DFT results

According to r2SCAN, ZnSnF6 in R-3 has a theoretical density of 4.66 g/cc, an energy relative to the most stable decomposition products of -78 meV atom⁻¹ and a cohesive energy of the solid of 3.94 eV atom⁻¹. At the r²SCAN+rVV10 level, Mg3(BO3)F3 in P63/m shows a theoretical density of 3.05 g/cc, an energy relative to the most stable decomposition products of -18 meV atom⁻¹ and a cohesive energy of the solid of 5.68 eV atom⁻¹. In the lab, it shows a density of 2.98 g/cm³ (fluoborite, natural mineral). At the r2SCAN level, SiP in P63/mmc shows a theoretical density of 2.28 g/cc, an energy relative to the most stable decomposition products of 5 meV atom⁻¹ and a cohesive energy of the solid of 4.20 eV atom⁻¹. When SiP (Cmc21) is measured, the density is 2.4 g/cm³ (powder). At the r2SCAN level, NiLi2Ge2 in P4/mbm shows a theoretical density of 4.74 g/cc, an energy relative to the most stable decomposition products of 77 meV atom⁻¹, a cohesive energy of the solid of 3.38 eV atom⁻¹ and a Fermi-level density of states of 0.48 per eV per atom.